1. AgZn2Ga (P4/mmm, no. 123), Al_Zn, 1 out of 16: PBEsol (remark: doubtful: the k-mesh, or the interpolation on it, may be too coarse) DOS near EF (about ±0.4 eV) 0.273 states/eV per atom
2. Cs2HfCl5I (I4mm, no. 107): mTASK reciprocal of the direction-averaged inverse hole effective mass 1.260 m_e
3. Pt3Ni (I4/mmm, no. 139), (100) surface, t_film = 5.7 Å: HSE06 computed energy gap 0.00 eV
4. Sr2Zn5Sn3 (P4mm, no. 99), neutral V_Sr (next to 4 Sn and 12 Zn), 30-atom supercell, referenced to the pure elements: r2SCAN+D3(BJ) ΔEf 3.50 eV
5. GaAl6P2As5 (R3m, no. 160), Sn_Al (site 6 of 6), 1 out of 18: LDA computed maximum bandgap in the neighbourhood of the Fermi energy 0.985 eV, computed energy separation between the highest filled and lowest empty states 0.000 eV
6. θ-Al2Cu (I4/mcm, no. 140), vanadium atom occupying a copper lattice site, 6.25% V-doped: SG4 DOS near EF (about ±0.4 eV) 0.387 states/eV per atom
7. zinc-blende GaN: DD-RSH-CAM computed energy gap 3.45 eV [measured: band gap 3.23 eV (zincblende, 298 K)]
8. Ra2TeF2 (I4/mmm, no. 139), (100) surface, t_film = 8.9 Å: PBEsol surface energy σ 0.69 J m⁻²
9. HfTiN2 (P63/mmc, no. 194), (11-20) surface, t_film = 4.6 Å: r²SCAN E_vac − EF 3.31 eV
10. Cd5Hg2Se7 (P1, no. 1), neutral V_Cd (site 2 of 5), 28-atom supercell, referenced to the pure elements: HSE06 (remark: doubtful: it includes the strain energy of another functional's geometry) ΔEf 4.25 eV
11. MoAs2 (C2/m, no. 12), (010) surface, t_film = 6.6 Å: LDA computed energy gap 0.00 eV [measured: bulk MoAs2 (C2/m): band gap 0 eV (a metal, no gap)]
12. Ti2CoGe (Pmc21): PET-OMat-S (machine-learned potential) formation energy from the elements -0.50 eV/atom
13. SrSnO3 (Cmcm, no. 63), Si_Sn, 1 out of 6: r2SCAN+rVV10 (remark: doubtful: it includes the strain energy of another functional's geometry) ΔE_sub -1.50 eV
14. Sc4Ru3In (P4/mmm, no. 123), neutral V_In, 32-site supercell: r²SCAN DOS near EF (about ±0.4 eV) 0.545 states/eV per atom
15. RhNi4 (I4/mmm, no. 139), (110) surface, t_film = 3.6 Å: r²SCAN DOS near EF (about ±0.2 eV) 1.226 states/eV per atom, degree of spin polarisation around EF -78.10 %, largest on-site spin moment 1.210 μ_B
16. IrInO4 (P2/c, no. 13), (001) surface, t_film = 10.6 Å: PBEsol surface energy σ 1.36 J m⁻²